Simulation summary

With HSE06 hybrid DFT, we obtain for H interstitial in amorphous In-Zn-O (In:Zn = 2:1) (168-atom cell, configuration 7) (remark: a learned potential made the glass; not checked against measurements; the RPA puts such levels lower in energy) a +1/-1 charge-state transition level measured downward from the CBM (each charge at its preferred site, non-hydride configurations excluded at -1) of -1.20 eV and an EC − ε(+1/-1) with each charge state at its lowest-energy site of -0.89 eV.
With LC-ωPBE-D3(BJ)/SMD//B3LYP-D4, we obtain for the aqueous oxidation of the Si-Si bond of SiH(OSiH3)2-SiH3 (a cluster model of silicon's native oxide) by H2O2 (stepwise oxidative pathway, 1 M etchant, 3 added explicit waters) (remark: this method missed its lab check; the change with temperature is unreliable) a log10(k_Eyring/s⁻¹) per bond at 80 °C with 1 mol/L etchant of -7.9.
With PBEsol ΔSCF on r2SCAN geometries, we obtain for Hf-site Mo in baddeleyite-type hafnium dioxide (charge +2, atom: Hf with 7 O at 2.03 to 2.22 Å, 4.0 Å from the defect) (remark: such values missed their lab check, which had only other elements; the frozen core may make Hf's shifts 10 to 20% too large) a Hf 4f core-electron binding energy shift (ΔCEBE) relative to the pristine lattice of 0.54 eV.
Calculations on the reaction cyclo[CH2CH2CH2CHCH]* → cyclo[CH2CH2CHCHCH]* + H* on Si-terminated TiSi(210) (axes b < c < a) with harmonic transition-state theory on rev-vdW-DF2 (remark: this method missed its lab check on barriers) yield a lg(k_fwd/s⁻¹) at 200 °C of 6.1, a lg(k_fwd/s⁻¹) at 300 °C of 7.1, a lg(k_fwd/s⁻¹) at 400 °C of 7.9, a log10(k_rev/s⁻¹) at 300 °C, per site at unit coverages of 10.4 and a reactive sticking coefficient at 300 °C (log10) of -2.7.
With r2SCAN+rVV10, we obtain for a shorted capacitor of polar (Pca21) ZrO2 (001) between IrAl(110) electrodes (8 cation planes thick, CsCl-type IrAl strained to fit the film, abrupt single-domain model, polarization counted from cubic fluorite, at the interface that the polarization points toward) (remark: not checked against measurements) a number of contacts from film Zr to electrode Ir, normalized by interface area of 12.5 per nm², a minimum distance between Zr in the film and Ir in the electrode of 2.76 Å, a ⟨d⟩ of Zr(film)–Ir(electrode) contacts of 3.10 Å, a number of contacts from film Zr to electrode Al, normalized by interface area of 13.8 per nm², a minimum distance between Zr in the film and Al in the electrode of 2.93 Å and a ⟨d⟩ of Zr(film)–Al(electrode) contacts of 3.15 Å.
With PBEsol + Kubo-Greenwood, we obtain for randomly placed P atoms on W sites in W (Im-3m) (6.0 per 100 lattice sites, atoms at rest, averaged over directions) (remark: not checked against measurements; spin-orbit coupling, which is left out, would probably raise it) a residual resistivity ρ0 of 59.5 μΩ-cm and a residual resistivity per unit defect concentration of 9.9 μΩ cm per % of sites.
Calculations on the aqueous cleavage of the Si-O bond of Si(OH)-O at a corner of the cube Si8O12, whose other corners bear H (a cluster model of SiO2) by OH⁻ (3 added explicit waters, c(etchant) = 1 mol/L, along the associative path) with ωB97M-V/C-PCM//B3LYP-D4 (remark: this method missed its lab check) yield a ΔG(separated reactants → reactant complex) at 25 °C of -19.6 kJ/mol, a Gibbs free energy of the first transition state (Si-O bond formation and H transfer) relative to the separated reactants at 25 °C of 44.7 kJ/mol, a free energy of the adduct intermediate relative to the isolated reactants at 25 °C of 2.7 kJ/mol, a free energy of the second transition state (Si–O bond breaking) relative to the isolated reactants at 25 °C of 23.5 kJ/mol and a ΔG(separated reactants → product complex) at 25 °C of -28.2 kJ/mol.
Calculations on Fe on Sb's site in rhombohedral Sb2Te3 (R-3m) with r2SCAN+rVV10 yield a Fe–Te nearest-neighbour bond length for charge 0 of 2.74 Å, an off-center displacement of Fe (charge state 0) of 0.16 Å, a Fe–Te nearest-neighbour bond length for charge -1 of 2.73 Å and an off-center displacement of Fe (charge state -1) of 0.15 Å.
With RPBE on rescaled r2SCAN geometries, we obtain for an isolated 2.16 nm thick (0001) slab of hexagonal tantalum mononitride (TaN) (P-6m2) (15-atomic-layer slab, Ta termination on both surfaces, 300 K, current ∥ [11-20]) (remark: not checked against measurements; functionals differ widely on its moments) a width-normalised Sharvin conductance GSh/W of 9.14 G₀/nm, a ballistic conductance per unit cross-sectional area of 0.324 ×10¹⁵ S/m², a ballistic conductance per unit area normalised by its bulk value of 7.85 and a conductivity normalised by its bulk value at the same constant τ of 6.82.
With RPBE//rev-vdW-DF2, we obtain for Ru(CF3C(O)CC(CF3)O)(hfac)(CO)2 adsorbed on Ru(0001) (hfac: hexafluoroacetylacetonate) (remark: the same calculation in rev-vdW-DF2 missed its lab check) a formation energy with Ru(s), CH₄(g), H₂O(g), HF(g) and H₂(g) as reference species of 27.57 eV.
With B2GP-PLYP-D3(BJ)//ωB97X-D3(BJ), we obtain for gaseous Ir(iPr-amd) (name: (N,N'-diisopropylacetamidinato)iridium) (remark: not checked against measurements) a VIE of 6.00 eV and an adiabatic IP of 5.86 eV.
With r2SCAN+rVV10, we obtain for tricarbonyl(1,3-cyclohexadiene)ruthenium adsorbed on clean Pt(111) surface (lateral cell area: 1.07 nm²) (remark: its electronic state is in doubt; the adsorbed molecule has a nearly broken bond) a shortest distance from the molecule's C to the surface's Pt of 1.93 Å, a shortest distance from the molecule's Ru to the surface's Pt of 2.76 Å, a Δd_max(Ru–C)/d0 upon adsorption of 27 % and a q_Bader of the adsorbed molecule of 0.23 e.
Calculations on the reaction AlH(CH3)2F* → Al(CH3)2F* + H* on Al/Ir-terminated IrAl(110) with harmonic transition-state theory on r2SCAN+rVV10//rev-vdW-DF2 (remark: the same calculation in rev-vdW-DF2 missed its lab check on barriers; a bond is so stretched that an adsorbate may be little more than its pieces) yield a lg(k_fwd/s⁻¹) at 200 °C of 12.1, a lg(k_fwd/s⁻¹) at 300 °C of 12.3 and a lg(k_fwd/s⁻¹) at 400 °C of 12.5.
Calculations on MoO2Cl2 adsorbed on a full inhibitor layer of pyridine (bound by pyridine → pyridine*; 2.1 per nm²) on a-SiO₂ slab with 4.1 surface OH per nm² (1.45 nm² surface unit cell, gas-phase pressure of 10 Pa) with transition-state theory on r2SCAN+rVV10 (remark: not checked against measurements; one patch of a glass that a learned potential made; the slab has a lower form; with estimated vibrations) yield a log10 of the equilibrium fractional coverage by the intact molecule at 400 °C, ignoring reactions of -5.6.
Calculations on a vacant In site in monoclinic indium gallium zinc oxide (InGaZnO₄) (P2/m) (Ga and Zn ordered in rows, charge -1, spin 1, on the In site with 6 O at a mean 2.19 Å, about C2h symmetry, nucleus: Ga with 5 O at 1.86 to 2.21 Å, 3.97 Å from the atom with the most spin, mean of 4 alike) with HSE06 hybrid DFT (remark: this charge is never the stable one; the isotropic part lacks core polarization) yield a principal value of A(⁶⁹Ga) closest to zero of -1.53 MHz, a middle principal value of A(⁶⁹Ga) by magnitude of -1.89 MHz and a principal value of A(⁶⁹Ga) with the greatest magnitude of -2.11 MHz.
Calculations on a Ga atom (bonded to 4 O; 3.24 Å from the defect) at an O vacancy (charge +2; the missing O was bonded to 2 Ga and 1 Zn; nearest metals Zn at 2.2 Å, Ga at 2.3 Å, Ga at 2.3 Å, Ga at 3.0 Å and Ga at 3.2 Å) in a-InGaZnO (In:Ga:Zn = 1:2:1) with LAK on r2SCAN geometries (remark: such values missed their lab check; a learned potential made the glass) yield a ⁷¹Ga quadrupole coupling C_Q (eQV_zz/h) of 9.0 MHz.
With HSE06-D3(BJ)//r2SCAN+rVV10, we obtain for the reaction Ru(tmm)(CO)3 → Ru(tmm)(CO)2* + CO (Ru(tmm)(CO)3 = tricarbonyl(trimethylenemethane)ruthenium) at a full inhibitor layer of pyridine (bound by pyridine + H* → C5H6N*; 1.4 per nm²), less one molecule per cell, on amorphous TiO2 with 4.1 OH per nm² (1.46 nm² cell) (remark: not checked against measurements; one patch of a glass that a learned potential made) a ΔE_rxn (separated reactants → adsorbed products) of 0.23 eV and a ΔE_rxn (separated reactants → separated products) of 0.57 eV.
With HSE06-D3//r2SCAN+rVV10, we obtain for SiI₄ on the bare p(2×2)-reconstructed Ge(100) surface with buckled dimers (coverage 0.78 per nm², reacted: split into SiI2 (on Ge) and 2 × I (on Ge), 2 I-Si bonds opened) (remark: the same calculation in r2SCAN+rVV10 missed its lab check; other products may be lower) an energy of reactive adsorption from the gas phase, negative for exothermic adsorption of -3.45 eV.
With DFT (PBEsol), we obtain for the band of the torsion of SH2 bonded to Zn (2 modes per cell) on zinc-blende ZnS(110), with one H2S for each top Zn, a third of them split into SH and H (1.2 nm² cell) a harmonic band position averaged over modes with intensities as weights of 373 1/cm.
With ωB97M-V//ωB97X-D3(BJ), we obtain for the unimolecular decomposition RuF₆⁻ → F⁻ + RuF₅ in vacuum (remark: not checked against measurements; far from the other functionals) a ΔE_diss(0 K) of 5.18 eV.
Calculations on zb-AlN:Sc with Sc on 45.8% of cation sites (zero pressure, one Al₂₆Sc₂₂N₄₈ SQS) with r2SCAN+rVV10 yield a volume/cation of 24.21 Å^3.
With r2SCAN meta-GGA, we obtain for an O vacancy with added 2 H near the interface of Si4O5N2 on Si(001) (distance from interface 1 into the amorphous Si₄O₅N₂: 0.3 Å) (remark: one site in one model; this method missed its lab check) a Si–H bond length in charge state 0 of 1.475 Å, a harmonic Si-H stretching-mode wavenumber (q = 0) of 2286 1/cm, an anharmonic Si-H stretch wavenumber, charge state 0 of 2227 1/cm, a harmonic Si-D stretch wavenumber at charge state 0 of 1645 1/cm and an anharmonic Si-D stretching frequency, charge state 0 of 1614 1/cm.
With LAK on r2SCAN geometries, we obtain for an O atom (bonded to 1 In and 3 Zn; 2.85 Å from the defect) at interstitial H (charge -1; as H on metal; nearest metals Zn at 1.6 Å, Zn at 1.8 Å, In at 2.9 Å, Zn at 3.0 Å and In at 3.3 Å) in amorphous In-Ga-Zn oxide (In:Ga:Zn = 1:1:4) (remark: such values missed their lab check; a learned potential made the glass; usually not the lowest form at this charge) a nuclear quadrupole coupling constant C_Q of ¹⁷O of -1.64 MHz.
Calculations on H2O adsorbed on a full inhibitor layer of acetic acid (bound by AcOH + OH* → C2H3O2* + H2O; 3.4 per nm²) on amorphous WO₃ with an OH density of 4.1 nm⁻², as a model of native W oxide (lateral cell area: 1.46 nm²) with r2SCAN+rVV10 (remark: this method missed its lab check on layers' densities and losses; one patch of a glass that a learned potential made) yield an adsorption energy of the intact molecule, negative when bound of -0.92 eV.
Calculations on CO dissociation (CO* → C* + O*) on Mo(110) with atomic carbon preadsorbed at 8.9 nm⁻² (simulation cell of 1.12 nm² in the surface plane) with harmonic transition-state theory on r2SCAN+rVV10//rev-vdW-DF2 (remark: the same calculation in rev-vdW-DF2 missed its lab check on clean surfaces' barriers; the surface itself rearranges; the layer rearranges into a higher form than its reference, and a lower one may exist; the layer has a lower arrangement that the search missed; may include a further rebuilding of the surface) yield a lg(k_fwd/s⁻¹) at 200 °C of 4.6, a lg(k_fwd/s⁻¹) at 300 °C of 6.0, a lg(k_fwd/s⁻¹) at 400 °C of 7.1 and a log10(k_rev/s⁻¹) at 300 °C, per site at unit coverages of -9.4.
With DFT (PBEsol), we obtain for vanadium replacing iridium at the 60-degree (1/2)⟨110⟩ dislocation in cubic iridium (Ir) (Fm-3m) (b = 1/2⟨110⟩, ξ ∥ ⟨110⟩, (111) glide plane, defect repeated periodically every 8.1 Å along the line) a shortest interatomic distance to V in the bulk crystal of 2.66 Å and a Löwdin atomic charge on V (bulk) of 0.30 e.
With DFT (PBEsol), we obtain for hexagonal Lu₅In₃ (P6₃/mcm) (structure optimized with r2SCAN) (remark: a lower, magnetic state may exist) a vF (Fermi-surface average) of 1.90 ×10⁵ m/s.
Calculations on Si₃H₈(ad) + F(ad) → SiH₃SiH₂SiH₂(ad) + HF(ad) on TiSi₂(021) (C49 phase, Si termination, a < c < b) with r2SCAN+rVV10//rev-vdW-DF2 (remark: the same calculation in rev-vdW-DF2 missed its lab check; an adsorbate has partly split; the surface itself rearranges; a lower path, on which other bonds change too, may exist; a much lower path may exist) yield an Ea relative to separately adsorbed reactants of 2.51 eV.
Calculations on the band of the antisymmetric N-H stretch of weakly hydrogen-bonded NH2 bonded to Si (4 modes per cell) at the reacting site after the step N-H* + MoF6 → N-MoF5* + HF on β-Si₃N₄(0001) with surface densities of 6.0 nm⁻² for NH₂ and 6.0 nm⁻² for NH (lateral cell size 1.5 nm²) with r2SCAN+rVV10 (remark: not checked against measurements; the product may have lower forms) yield an infrared band strength per cell for out-of-plane polarisation of 14 km/mol.
Calculations on the gas-phase dissociative ionization e⁻ + TaF4(NHtBu) → TaF3(NHtBu)⁺ + F + 2 e⁻ with B2GP-PLYP-D3(BJ)//ωB97X-D3(BJ) (remark: not checked against measurements) yield a 0 K thermochemical threshold energy of 12.37 eV.
Calculations on one Kr atom in non-crystalline SiOCN with 11 atom % H (represented by Si₄₀O₄₀N₁₈C₁₀H₁₄) (in the ring of 9 Si, 6 N and 3 O atoms forming one cell's bottleneck, centered 1.64 Å from the closest atom of the undeformed glass, with a closest contact of 2.42 Å between Kr and H) with rev-vdW-DF2 on r2SCAN+rVV10 geometries (remark: not checked against measurements; the glass is a bond-switching model) yield a permeation energy barrier ΔE_perm (top of the easiest pathway through the glass, with the free gas as zero) of 1.65 eV and a diffusion activation energy ED (maximum along the most favourable pathway through the glass, measured from the most stable site) of 1.97 eV.
With rev-vdW-DF2, we obtain for an ordered monolayer of the phosphonic acid C6H2F5O3P (R-PO(OH)2 → RPO3H* + ½ H2, R = pentafluorophenyl) on bare Cu(111) surface (molecules packed at 3.04 per nm², 1 to a cell) (remark: this kind of calculation missed its lab check; such tilts were far too large) a tilt angle of the tails relative to the surface normal of 45 deg.